Simulation summary

## Pt5Au3Ag2 (P1)
PBEsol results
density: 18.68 g/cm³
mean distance to the nearest neighbour: 2.775 Å
lattice constant a: 4.912 Å
lattice constant b: 5.603 Å
lattice constant c: 6.326 Å
mean distance from Au to its 12 nearest neighbours: 2.822 Å

## ordered In<sub>0.5</sub>Ga<sub>0.5</sub>BSb<sub>2</sub> (Cm, No. 8)
PBE results
density: 5.745 g/cm³
mean distance to the nearest neighbour: 2.432 Å
lattice constant a: 15.02 Å
lattice constant b: 4.077 Å
lattice constant c: 7.261 Å
β of the conventional cell: 115.7 °

## Al<sub>4</sub>GaScIn<sub>2</sub>O<sub>12</sub> (P1, No. 1)
r2SCAN results
density: 4.861 g/cm³
mean distance to the nearest neighbour: 1.864 Å
lattice constant a: 6.168 Å
lattice constant b: 6.362 Å
lattice constant c: 6.648 Å
mean distance from Ga to its 6 nearest neighbours: 2.010 Å

## ordered Ba<sub>0.5</sub>Sr<sub>1.5</sub>HgBi<sub>2</sub> (Cm, No. 8)
PBEsol results
density: 7.608 g/cm³
mean distance to the nearest neighbour: 3.116 Å
lattice constant a: 15.73 Å
lattice constant b: 7.097 Å
lattice constant c: 7.164 Å
β of the conventional cell: 116.7 °